Computed values

| Compound | Symmetry | Case | Theory | Result |
|---|---|---|---|---|
| In3TlMg6 | P2_1/m | wavelength: 1240, thickness: 10 | r²SCAN | yellowness b* -1; chroma C* 1; share of sunlight that a flat surface absorbs 16 %; transmittance of daylight through a film 10 nm thick 15 %; width of the hyperbolic range of photon energy 0.00 eV; contrast of the reflectance between polarisations at 1240 nm 5 points |
| CuKTe | P6_3/mmc | - | AMSET without the carriers' screening of phonons (r2SCAN's bands fitted to HSE06's, with spin-orbit coupling) | share of polar phonons in the pure crystal's scattering of electrons at 600 K 97 %; ratio of the best axis's peak power factor with electrons at 600 K by AMSET to the worst axis's at that doping 1.8; peak power factor with electrons at 600 K by AMSET along the best axis 4.5 μW/(cm K²); conductivity with 10¹⁹ electrons per cm³ at 600 K by AMSET 105 S/cm; mobility with 10¹⁹ electrons per cm³ at 600 K by AMSET 66 cm²/(V s) |
| In5S5Cl | P2_1/m | - | HSE | complexity factor of the holes in HSE06 1.7; hole mass in HSE06, in the lightest direction 0.65 mₑ; hole mass in HSE06, in the heaviest direction 2.42 mₑ; least vertical distance from the holes' band to the next, near its edge, in HSE06 0.25 eV; assured complexity factor of the holes in HSE06 1.7; assured density-of-states mass of the holes in HSE06 1.70 mₑ |
| In2Zn3Te6 | C2 | - | r2SCAN+U, from the elastic constants | longitudinal sound speed of a polycrystal 3.27 km/s; shear sound speed of a polycrystal 1.85 km/s; Debye temperature from the elastic constants 190 K |